Computed values

hexagonal La3NbSb5 in P63/mcm, #193
functional: r2SCAN+rVV10
charge-current spin polarization Pj (majority spin positive): 0.0 %
Fermi velocity (RMS average): 4.28 10⁵ m/s
lowest intraband plasma frequency over all polarization directions: 2.01 eV
product of bulk resistivity and electron mean free path: 33.9 10⁻¹⁶ Ω m²
best-axis ρλ product: 19.9 10⁻¹⁶ Ω m²
resistivity times electron mean free path along the axis where the product is largest: 52.3 10⁻¹⁶ Ω m²

hexagonal Y2Zn3Si in P6/mmm, #191
functional: r2SCAN+rVV10
charge-current spin polarization Pj (majority spin positive): 0.0 %
Fermi velocity (RMS average): 5.20 10⁵ m/s
lowest intraband plasma frequency over all polarization directions: 3.68 eV
product of bulk resistivity and electron mean free path: 14.9 10⁻¹⁶ Ω m²
best-axis ρλ product: 9.3 10⁻¹⁶ Ω m²
resistivity times electron mean free path along the axis where the product is largest: 21.4 10⁻¹⁶ Ω m²

orthorhombic TaCoSi in Pnma, #62
functional: DFT-r2SCAN
charge-current spin polarization Pj (majority spin positive): 0.0 %
lowest intraband plasma frequency over all polarization directions: 1.18 eV
maximum directional plasma frequency ωp,max: 1.75 eV
product of bulk resistivity and electron mean free path: 55.0 10⁻¹⁶ Ω m²
best-axis ρλ product: 41.2 10⁻¹⁶ Ω m²
resistivity times electron mean free path along the axis where the product is largest: 75.6 10⁻¹⁶ Ω m²

Mn2FeNi2 in I4/mmm
functional: DFT-r2SCAN
charge-current spin polarization Pj (majority spin positive): 0.0 %
lowest intraband plasma frequency over all polarization directions: 3.58 eV
maximum directional plasma frequency ωp,max: 4.55 eV
product of bulk resistivity and electron mean free path: 10.9 10⁻¹⁶ Ω m²
best-axis ρλ product: 9.5 10⁻¹⁶ Ω m²
resistivity times electron mean free path along the axis where the product is largest: 15.9 10⁻¹⁶ Ω m²